Crystal, Symmetry, Functional, net magnetic moment μ [μB per atom]
MnCd2I6, No. 162, r2SCAN+rVV10, 0.00
Al2Be3NiTi3, No. 189, r2SCAN meta-GGA, 0.00
NaKCsSb, No. 164, HSEsol, 0.00
LiCsTe, No. 64, r2SCAN meta-GGA, 0.00
KSb(BO3)2, R-3, r2SCAN meta-GGA, 0.00
AlCa3, No. 194, r2SCAN meta-GGA, 0.00
Al3LaC3, No. 194, r2SCAN+D3, 0.00
Al2Fe3CoO8, No. 17, r2SCAN+U, 0.21